Computed values

α-gallium mononitride, Be$_{Ga}$-Be$_{i}$ pair, charge +1, Cs symmetry, local vibrational mode: the 6th highest of 10, in a phonon gap by r²SCAN => mode kinetic energy fraction on N at 1.79 Å from the defect's Be 0.48, mode kinetic energy fraction on N at 1.68 Å from the defect's Be 0.14, fractional contribution to the mode's kinetic energy from the defect beryllium atom whose nearest nitrogen neighbour is further away 0.09, KE(N)/KE(mode) for N at 1.77 Å from defect Be (higher ratio of 2 such atoms) 0.03, fraction of the mode's kinetic energy on the defect Be atom that is closer to its nearest N 0.03, KE(N)/KE(mode) for N at 1.77 Å from defect Be (lower ratio of 2 such atoms) 0.02
zinc-blende indium monophosphide, N$_{P}$-Si$_{In}$ pair, charge +1, C3v symmetry, local vibrational mode: the 5th highest of 6, in a phonon gap by r²SCAN => fractional contribution of the defect's silicon atom to the kinetic energy of the mode 0.27, maximum kinetic energy distribution (KED) fraction among the 3 phosphorus atoms 2.37 Å from the defect's silicon 0.16, 2nd largest fractional contribution to the mode kinetic energy among the 3 P neighbours 2.37 Å away from the Si of the defect 0.13, 3rd largest fractional contribution to the mode kinetic energy among the 3 P neighbors 2.37 Å away from the Si of the defect 0.13, fractional contribution of the defect's nitrogen atom to the kinetic energy of the mode 0.12, KE(In)/KE(mode) for In at 2.42 Å from defect N (higher ratio of 2 such atoms) 0.02